Calculated properties

crystal & case & functional & remark & result \\
\hline
bare (10-10) surface of AlN & ordered monolayer of the amine C4H11N (R-NH2 → RNH2*, R = butyl), 4.32 molecules per nm², 2 per cell & rev-vdW-DF2 & protons moved, so the layer isn't quite the equation's product & number of tail bonds in the gauche conformation 0 per cell; average number of molecule–surface bonds 1 per molecule; average adsorbate–substrate bond length d(N–Al) 1.83 Å \\
clean Co(0001) & ordered monolayer of the carboxylic acid C12H24O3 (R-COOH → RCOO* + ½ H2, R = 11-hydroxyundecyl), 4.76 molecules per nm², 1 per cell & rev-vdW-DF2 & - & number of tail bonds in the gauche conformation 0 per cell; average number of molecule–surface bonds 2 per molecule; average adsorbate–substrate bond length d(O–Co) 1.98 Å \\
clean Rh(111) & ordered monolayer of the carboxylic acid C12H24O3 (R-COOH → RCOO* + ½ H2, R = 11-hydroxyundecyl), 4.6 molecules per nm², 2 per cell & rev-vdW-DF2 & - & number of tail bonds in the gauche conformation 0 per cell; average number of molecule–surface bonds 2 per molecule; average adsorbate–substrate bond length d(O–Rh) 2.08 Å \\
β-Mo2N, clean (001) surface & ordered monolayer of the carboxylic acid C19H38O2 (R-COOH → RCOO* + ½ H2, R = octadecyl), 3.69 molecules per nm², 2 per cell & rev-vdW-DF2 & r2SCAN+rVV10's magnetism here may be an artefact & number of tail bonds in the gauche conformation 0 per cell; average number of molecule–surface bonds 2 per molecule; average adsorbate–substrate bond length d(O–Mo) 2.12 Å \\